hybrid DFT (HSE06) gives the point defect Hf(Li) in antifluorite Li2O (1 in 32) a calculated widest gap near the Fermi level of 4.410 eV and a calculated gap between filled and empty levels of 0.000 eV. In the lab, undoped Li2O (Fm-3m) shows a band gap of 8.0 eV (single crystal).

DFT (LDA) predicts that the neutral point defect Te(Se) (site 3 of 3) in Pb7S3Se3Te (space group P1, no. 1) (28-atom cell) has a calculated widest gap near the Fermi level of 0.318 eV and a calculated gap between filled and empty levels of 0.318 eV.

DFT (r2SCAN) gives the point defect Fe(Co) in HCoOCl (space group P63mc, no. 186) (12.5% Fe) (remark: doubtful: the run may have ended in a false, metastable or unconverged electronic or spin state) a calculated widest gap near the Fermi level of 1.338 eV and a calculated gap between filled and empty levels of 0.000 eV.

hybrid DFT (HSE06) gives a neutral S vacancy in CdHgS2 (space group I-42d) (32-atom cell) a calculated widest gap near the Fermi level of 1.851 eV and a calculated gap between filled and empty levels of 1.851 eV.